Zn2SnP2Te (space group I-4m2), temperature: 300 by Boltzmann equation in r2SCAN+rVV10 → mean phonon thermal conductivity κ$_{ph}$ at 300 K calculated using r2SCAN with van der Waals corrections 18.6 W/(m K), lattice thermal conductivity along the least conductive direction at 300 K (BTE, r2SCAN) 11.17 W/(m K), κ$_{ph}$ anisotropy ratio (max/min, 300 K, r2SCAN-BTE) 2.00, mean phonon Γ/ω at 300 K (r2SCAN BTE) 0.50 %, off-diagonal fraction κ$_{OD}$/κ$_{L}$ at 300 K (BTE, r2SCAN) 0.00 %
FeCaN (space group P4/mmm, tetragonal), temperature: 300 by r²SCAN → four-phonon contribution to the total scattering rate of heat-carrying phonons at 300 K (BTE, r2SCAN) 6.5 %, phonon mean-free-path at a normalised accumulated thermal conductivity of 0.5 at 300 K (Peierls–Boltzmann equation, r²SCAN) 50.7 nm
ZnRaCl$_{2}$F$_{2}$ (space group Cmc2$_{1}$, orthorhombic) by r²SCAN → magnetic moment per atom 0.00 μB/atom
MoW$_{3}$Cd$_{4}$K$_{4}$Te$_{8}$Cl$_{12}$ (space group R3, rhombohedral) by HSE06 → calculated E$_{g}$ 1.50 eV
Ti$_{3}$ZnN$_{2}$(10$\bar{1}$0) (space group P6$_{3}$/mmc, hexagonal) by r²SCAN → E$_{vac}$ − E$_{F}$ 3.34 eV
GeSiB$_{5}$(100) (space group C2, monoclinic) by r2SCAN+rVV10 → ionisation energy 4.78 eV
InCu$_{2}$LiS$_{4}$ (space group I$\bar{4}$, tetragonal) by r2SCAN+rVV10 → transparency bandwidth above the lowest plasmon energy 0.00 eV, spectral bandwidth of optical hyperbolicity 0.00 eV, chroma 13, lightness L* 33, colour coordinate a* 6, CIELAB yellow-blue coordinate b* -12
Y7O6F9 (space group P2/c) by r²SCAN → formation energy per atom -4.26 eV atom⁻¹
BiMgCs (space group P2$_{1}$3, cubic) by HSE06 with spin-orbit coupling → calculated E$_{g}$ 0.38 eV
NbKTe$_{2}$ (space group P2$_{1}$/m, monoclinic) by r2SCAN+rVV10 → magnetic moment per atom 0.00 μB/atom
GaVO4 (space group I-4) by r²SCAN → high-frequency dielectric constant ε$_{∞}$ (r2SCAN) 2.80
Ti$_{3}$Sc$_{4}$O$_{12}$ (space group R3m, rhombohedral) by r²SCAN → V/N 12.0 Å^3/atom
Mg$_{2}$Hf$_{2}$C$_{3}$N$_{8}$ (space group R$\bar{3}$m, rhombohedral) by HSE06 → calculated E$_{g}$^dir 4.16 eV
MgHgIn2 (space group P4/mmm) by r2SCAN+rVV10 → G 5 GPa, E-modulus 13 GPa
Pt$_{2}$LaSi$_{2}$ (space group I4/mmm, tetragonal) by r²SCAN → G 44 GPa, E-modulus 119 GPa
W$_{3}$Zn$_{2}$O$_{8}$ (space group P6$_{3}$mc, hexagonal) by HSE06 → calculated E$_{g}$ 3.01 eV
IrOsBaB$_{2}$ (space group Fdd2, orthorhombic) by r²SCAN → V/N 16.1 Å^3/atom
LiBeAl$_{3}$NO$_{2}$F$_{13}$ (space group R3m, rhombohedral) by r2SCAN+rVV10 → magnetic moment per atom 0.00 μB/atom
MnLiNa$_{2}$F$_{5}$(100) (space group Ima2, orthorhombic) by r2SCAN+U → specific surface energy 0.43 J/m^2
AlAg$_{2}$O$_{2}$ (space group R$\bar{3}$m, rhombohedral) by r2SCAN, from the optical spectrum → free-carrier plasma frequency ω$_{p}$ 3.73 eV
Dy6H8S5 (space group R-3m) by r2SCAN+rVV10 (remark: 4f moments left out) → magnetic moment per atom 0.00 μB/atom
VRe (space group Pm-3m) by r²SCAN → formation energy per atom -0.44 eV atom⁻¹
Sn$_{2}$HfO$_{6}$ (space group Pnnm, orthorhombic) by r²SCAN → G 102 GPa, E-modulus 263 GPa
ZnAg$_{2}$GeTe$_{4}$ (space group Pc, monoclinic) by HSE06+D3 → formation energy per atom -0.18 eV atom⁻¹